formula & space group & system & functional & remark & result \\
\hline
Z-phase TaCrN & P4/nmm & - & PET-OMat-S (machine-learned potential) & - & elastic stiffness coefficient c$_{44}$ 119.2 GPa; polycrystalline Poisson's ratio ν (Hill average) 0.274; v$_L$ (polycrystal) 6.531 km s⁻¹; polycrystalline transverse sound velocity 3.644 km s⁻¹; θ$_D$^el 539.3 K \\
ordered WS$_{1.5}$Se$_{0.5}$ & R3m & under biaxial strain of -3.6% in the (0001) plane, other dimensions fixed & HSE06+D3(BJ) & - & theoretical direct band gap 2.614 eV \\
Sc$_2$Fe$_2$CoAl & C2/m & ε$_{biax}$ = -2% in the (100) plane & SevenNet-l3i5 (machine-learned potential) & - & E$_{strain}$ 5.597 meV per atom; mean in-plane stress σ$_∥$ (positive = tensile) -3.074 GPa \\
NdIrSb & I4$_1$md & - & PBEsol & - & lattice parameter a 4.108 Å; c-axis length 16.67 Å; mass density 10.82 g/cm³; average nearest-neighbor distance 2.740 Å; minimum first-shell coordination distance d$_{min}$ of Ir 2.576 Å; distance from iridium to the furthest atom in its first coordination sphere 2.598 Å \\
C$_7$H$_3$F$_2$As & P2$_1$/m & - & rVV10 & - & volume per atom 13.1 Å³ per atom \\
alpha-molybdenum tetrachloride & - & cell parameters taken from NbCl$_4$ & HSE06 & doubtful: the cells may be in different spin or electronic states, so their differences needn't come from the stated change & net spin moment 0.20 Bohr magnetons per atom \\
PtTaF$_6$ & C2/m & - & TASK & - & electronic DOS in a window of about ±0.2 eV centered on the Fermi energy 0.500 states/eV per atom \\
ordered Ta$_{0.5}$Nb$_{0.5}$Sn$_2$ & I422 & ε$_{biax}$ = +3% in the (110) plane & PBEsol & - & electronic DOS in a window of about ±0.2 eV centered on the Fermi energy 0.629 states/eV per atom; E$_{strain}$ 26.68 meV per atom; mean in-plane stress σ$_∥$ (positive = tensile) 6.054 GPa \\
Zn$_2$SnSiP$_4$ & I-4 & - & LDA & - & formation energy -0.22 eV/atom \\
ordered Ga$_{0.8}$Al$_{0.2}$As & I-4 & ε$_{biax}$ = +1% in the (001) plane & LDA & - & electron effective mass m* 0.04 m_0 \\
RbIrS$_2$ & P-3m1 & - & LDA & - & harmonic mean of the directional hole effective masses 0.859 m_0; G$_H$ 43.90 GPa; aggregate Young's modulus Y (VRH) 112.2 GPa; elastic stiffness coefficient c$_{11}$ 168.2 GPa; elastic stiffness coefficient c$_{12}$ 62.98 GPa \\
Hg$_2$Zn$_5$Se$_2$Te$_5$ & R3m & - & optB88-vdW & - & formation energy -0.35 eV/atom \\
Fe$_3$Pt$_8$ & C2/m & - & PBEsol & - & volume per atom 14.3 Å³ per atom \\
Zn$_6$SSe$_2$Te$_3$ & Pm & ε$_{biax}$ = +1.5% in the (001) plane & Stillinger-Weber (force field) & - & E$_{strain}$ 5.011 meV per atom; mean in-plane stress σ$_∥$ (positive = tensile) 2.038 GPa \\
ZnNi5 & Cmmm & - & PET-OMat-S (machine-learned potential) & - & volume per atom 11.1 Å³ per atom \\
Cs$_4$Pb$_2$Cl$_4$IBr$_3$ & Amm2 & - & AM05+SOC & - & electron effective mass m* 0.31 m_0 \\